Calculated properties

Crystal & Space group & System & Method & Remark & Result \\
\hline
amorphous ternary oxide containing indium and zinc in a mole ratio of 2 to 1 & - & In atom (bonded to 5 O; 2.57 Å from the defect) at interstitial H (charge +1; as a hydroxyl; nearest metals In at 2.5 Å, In at 2.6 Å, Zn at 2.7 Å, In at 2.8 Å and Zn at 2.9 Å) & LAK on r²SCAN geometries & such values missed their lab check, which had only other elements; a learned potential made the glass & C_Q(¹¹⁵In) 161 MHz \\
GaF$_3$(01$\bar{1}$2) with one added GaF$_3$ unit & - & added Ga atom (originally bonded to 6 F) carrying 2 NMe2 (the surface has 2 F fewer), 2.01 nm² slab cell & r²SCAN+rVV10 & a state may be metastable & Bader charge on Ga 1.97 e; overall QTAIM (Bader) charge of the ligands -0.72 e; outward displacement of the Ga atom 0.11 Å; bond length from the Ga atom to its nearest bonded surface atom 2.00 Å; number of remaining Ga–surface bonds 2 \\
o-hafnium(IV) oxide & Pca2$_1$ & $\mathrm{Si_{Hf}}$–$\mathrm{Sc_{Hf}}$ pair, charge 0, spin 1/2, about C1 symmetry, nucleus: Hf with 7 O at 2.01 to 2.65 Å, 2.65 Å from the atom with the most spin, mean of 2 alike & PBEsol on HSE06 geometries & a lower, rearranged state exists; the electron may be partly the host's own & spin-up minus spin-down electron count in the atom's Voronoi cell -0.002 electrons \\
α-cristobalite SiO2(101) with 4.9 single silanols per nm² & - & band of the Si-O stretch of OH bonded to Si (mixed with the motion of the slab's own bonds; bend of OH bonded to Si; 5 modes per cell) at the reacting site before the step O-Ru(C5H5)(CO)2* + H2O → O-Ru(OH)(CO)2* + CpH (earlier: RuCpEt(CO)2 binds at O-H and loses Et as C2H6), 1.6 nm² cell & r²SCAN+rVV10 & not checked against measurements & absolute IR intensity A per cell (E-field perpendicular to the surface) 200 km/mol \\
zinc-blende GaP & F-43m & Pt on Ga's site, charge +1, spin 1, about Cs symmetry, nucleus: Pt with 4 P at 2.31 to 2.34 Å, part of the defect and with the most spin & PBEsol on HSE06 geometries & the ground state is unsure & spin-up minus spin-down electron count in the atom's Voronoi cell 0.500 electrons \\
wurtzite gallium mononitride & P6$_3$mc & $\mathrm{Cu_{Ga}}$, uncharged, 2 unpaired e⁻ & DFT (r2SCAN) & rough, as its electronic state depends on the k-points & distance of the copper atom from its nominal lattice position 0.07 Å \\
cubic yttrium sesquioxide & - & $\mathrm{N_{O}}$–$\mathrm{Ca_{Y}}$ pair, energetically preferred configuration in each charge state & DD-r²SCAN & its two charges lie on unlike sites or axes; not checked against measurements & (+/-) transition level above the valence band 2.75 eV; pressure derivative of the (+1/-1) level position above the valence-band maximum 7 meV/GPa; linear pressure coefficient of E$_{CBM}$ − ε(+1/-1) 22 meV/GPa \\
monoclinic gallium sesquioxide & - & $\mathrm{H_{i}}$–$\mathrm{Li_{Ga}}$ pair, charge 0, spin 1/2, on the Ga site with 4 O at a mean 1.84 Å, about C1 symmetry, nucleus: Ga with 4 O at 1.83 to 1.86 Å, 3.28 Å from the atom with the most spin & PBEsol on HSE06 geometries & the sign means little, as η is near 1 & ⁶⁹Ga quadrupolar coupling constant C$_Q$ 15.6 MHz \\
wurtzite beryllium monoxide & - & fluorine hopping between interstitial positions, path: the lowest for long-range travel, charge +1 & DFT (r2SCAN) & a rival form or path lies close; not checked against measurements & ΔV$_m$ (> 0 if the migration barrier rises under compression) -0.4 Å3; rate of change of the diffusion barrier with equibiaxial tensile strain in the (001) plane 81 meV/%; min. dE_m/dε over orientations (uniaxial stress ∥ [100], tensile ε > 0) -8 meV/%; max. dE_m/dε over orientations (uniaxial stress ∥ [100], tensile ε > 0) 108 meV/% \\
Ge$_4$SeS$_3$ & P$\bar{1}$ & $\mathrm{O_{i}}$, ordered alloy & DD-RSH-CAM & a lower state may be missing; this method missed its lab check & (0/2-) transition level above the valence band 1.15 eV; (0/2-) transition level below the conduction band 0.42 eV \\
dimolybdenum nitride & I4$_1$/amd & zinc hopping between interstitial positions & DFT (r2SCAN) & - & Bader charge of Zn in the lowest-energy configuration -0.45 e; m_Zn, lowest-energy state 0 Bohr magnetons; relaxation volume in the lowest-energy state 15.3 Å3; shortest Zn-Mo distance in the lowest-energy state 2.32 Å; shortest Zn-N distance in the lowest-energy state 2.87 Å \\
a single Ag adatom on monolayer MoS2 under 1.5% of biaxial tension & - & - & r²SCAN+rVV10 & - & nearest S neighbor distance in the transition-state geometry of the most favorable hop 2.61 Å; height above the topmost atom of the clean surface at the saddle point of the lowest-barrier hop 2.05 Å; QTAIM (Bader) charge at the saddle point of the lowest-barrier hop 0.28 e; abs(μ$_{spin}$) on the adatom (Hirshfeld, easiest-hop saddle) 0.43 Bohr magnetons \\
amorphous ternary oxide containing gallium and zinc in a mole ratio of 5 to 1 & - & O atom (bonded to 2 Ga; to 2 Ga and 1 Zn without the defect; 1.68 Å from the defect) at interstitial H (charge -1; as a hydroxyl; nearest metals Zn at 2.2 Å, Ga at 2.6 Å, Ga at 2.7 Å, Ga at 2.8 Å and Ga at 2.9 Å) & DFT (r2SCAN) & such values missed their lab check; a learned potential made the glass; metals trap two of the electrons; includes a lasting rearrangement of the glass & oxygen-17 quadrupolar coupling C_Q -4.42 MHz; electric-field-gradient (EFG) asymmetry η 0.73 \\
hexagonal La$_2$O$_3$(0001) dosed from the pristine state to 1.7 adsorbed HBr per nm² & - & 1.20 nm² slab cell & r²SCAN+rVV10 & - & average Bader charge, before surface modification, on surface La atoms that receive 1 added Br 2.09 e; avg. Bader partial charge, surface La carrying 1 added Br, after modification 2.09 e; initial mean bond distance to back-bonded O neighbors, intact bonds, for surface La that takes up 1 added Br 2.535 Å; mean bond distance from surface La carrying 1 added Br to its back-bonded O neighbors, intact bonds, after modification 2.571 Å \\
orthorhombic lead(II) zirconate & - & $\mathrm{Ta_{Zr}}$, atoms exchanged with reservoirs of the pure elements & hybrid DFT (HSE06) & a hybrid suits this metal reservoir poorly; not checked against measurements & formation energy with the Fermi level at midgap 0.79 eV; favored charge state for the Fermi level at the gap center 1 e; ΔE$_f$(q = +1) with the Fermi energy at the VBM -1.18 eV \\
SiH$_3$N(C(CH$_3$)(NCH(CH$_3$)$_2$))(CH(CH$_3$)$_2$)/Cu(111) adsorption system & - & - & rev-vdW-DF2 & a lower, chelated state may have been missed & shortest interfacial N–Cu bond, adsorbate N to surface Cu 2.09 Å; shortest interfacial Si–Cu bond, adsorbate Si to surface Cu 2.34 Å; shortest interfacial H–Cu bond, adsorbate H to surface Cu 1.65 Å; length of the longest C-C bond within the adsorbed species 1.53 Å; longest C-N bond length in the adsorbate 1.51 Å; N–Si bond length in the adsorbate 1.81 Å \\